Calculated properties

Sc2InAl3Cd3O12 (space group #8) | LDA (remark: doubtful) | hole mass (harmonic mean over directions): 3.344 m_e
BaSrZr2O6 (space group P4/mmm), -1.6% biaxial strain in the (110) plane | GGA-PBEsol | hole mass (harmonic mean over directions): 1.226 m_e
NaLiNb2O6 (space group #146) | GGA-PBE | hole mass (harmonic mean over directions): 2.891 m_e
21R-SiC, (0001) in-plane biaxial strain of +3.6% | GFN1-xTB (tight binding) | hole mass (harmonic mean over directions): 0.765 m_e [expt.: unstrained SiC (alpha, wurtzite, P63mc): hole mass = 1 m_e (300 K)]
WO2Cl2 (space group #26) | r2SCAN+rVV10 (remark: doubtful) | hole mass (harmonic mean over directions): 1.746 m_e
cuprite (Cu2O), (001) in-plane biaxial strain of +1.2% | GGA-PBEsol | hole mass (harmonic mean over directions): 0.400 m_e | energy relative to the unstrained cell: 0.334 meV/atom | mean in-plane stress, positive in tension: 0.489 GPa [expt.: unstrained Cu2O (Pn-3m): hole mass = 0.7 m_e]
InGaN2 (space group P63mc), at 4 GPa | rSCAN | hole mass (harmonic mean over directions): 0.743 m_e
monoclinic Ag2CO3 | rSCAN (remark: doubtful) | hole mass (harmonic mean over directions): 1.146 m_e
NaCuTa2O6 (space group #146), at 2 gigapascals | GGA-PBEsol (remark: doubtful) | hole mass (harmonic mean over directions): 3.686 m_e
CSi2O6 (space group C222) | GGA-PBEsol (remark: doubtful) | hole mass (harmonic mean over directions): 2.215 m_e
LiBaBi (space group #189) | PBE+D3(BJ) | hole mass (harmonic mean over directions): 0.151 m_e | shear modulus (Hill average): 17.92 GPa | Young's modulus (Hill average): 44.61 GPa | elastic constant C11: 41.87 GPa | elastic constant C12: 17.75 GPa
Ga4AlP5 (space group #160) | LDA | hole mass (harmonic mean over directions): 0.231 m_e
Mg3N2O8 (space group #14) | GGA-PBE (remark: doubtful) | hole mass (harmonic mean over directions): 6.957 m_e
HfSnS4 (space group #164), uniaxial [11-20] strain of -0.8% | rev-vdW-DF2 | hole mass (harmonic mean over directions): 0.811 m_e | energy relative to the unstrained cell: 0.640 meV/atom | uniaxial stress, positive in tension: -1.024 GPa
MoSeTe (space group #187) | PBE+D3(BJ) | hole mass (harmonic mean over directions): 0.788 m_e | shear modulus (Hill average): 41.09 GPa | Young's modulus (Hill average): 97.91 GPa | elastic constant C11: 160.8 GPa | elastic constant C12: 35.31 GPa
Pb2ZnF6 (space group #139), at 5 gigapascals | optB88-vdW | hole mass (harmonic mean over directions): 1.201 m_e
Al4TeSeS2 (space group #156), +3% [11-20] uniaxial strain, lateral dimensions fixed | PBE+D3(BJ) | hole mass (harmonic mean over directions): 0.306 m_e | energy relative to the unstrained cell: 5.748 meV/atom | uniaxial stress, positive in tension: 2.611 GPa
Cu2ClI (space group #156) | LDA (VWN) | hole mass (harmonic mean over directions): 0.393 m_e
chalcopyrite CuBS2, (001) in-plane biaxial strain of +1.2% | GLLB-SC | hole mass (harmonic mean over directions): 0.585 m_e
PbZnS2 (space group #156) | GGA-PBE | hole mass (harmonic mean over directions): 0.623 m_e
ScAl3N4 (space group P3m1) | LDA | hole mass (harmonic mean over directions): 1.315 m_e
weberite-type Y3TaO7 (space group #20), uniaxial [010] strain of -2% | GGA-PBEsol | hole mass (harmonic mean over directions): 1.918 m_e | energy relative to the unstrained cell: 4.095 meV/atom | uniaxial stress, positive in tension: -4.791 GPa
Ge2SiN4 (space group #6) | AM05 (remark: doubtful) | hole mass (harmonic mean over directions): 5.715 m_e
delafossite CuRhO2 (space group R-3m), -0.8% uniaxial strain along [1-100] | r²SCAN (remark: doubtful) | hole mass (harmonic mean over directions): 2.110 m_e
ZnSnO2 (space group #99) | PBE+D3(BJ) (remark: doubtful) | hole mass (harmonic mean over directions): 1.089 m_e
Lu2SiO5 (space group #14), (001) in-plane biaxial strain of -2.25% | GGA-PBE | hole mass (harmonic mean over directions): 2.034 m_e | mean in-plane stress, positive in tension: -6.279 GPa
GeSi2N4 (space group #9) | GGA-PBEsol (remark: doubtful) | hole mass (harmonic mean over directions): 1.375 m_e
In2GaAlN4 (space group P3m1) | LDA | hole mass (harmonic mean over directions): 0.291 m_e
Mo2S3Se (space group #156), uniaxial [0001] strain of -2% | PBE+D2 | hole mass (harmonic mean over directions): 0.684 m_e
AgSbBr4, sheet | GGA-PBEsol (remark: doubtful) | hole mass (harmonic mean over directions): 0.995 m_e
PbS2O5 (space group #14), under biaxial strain of +3% in the (001) plane, other dimensions fixed | GGA-PBE | hole mass (harmonic mean over directions): 1.729 m_e
HfZr2O6 (space group #139), at 3 gigapascals | GGA-PBE (remark: doubtful) | hole mass (harmonic mean over directions): 0.714 m_e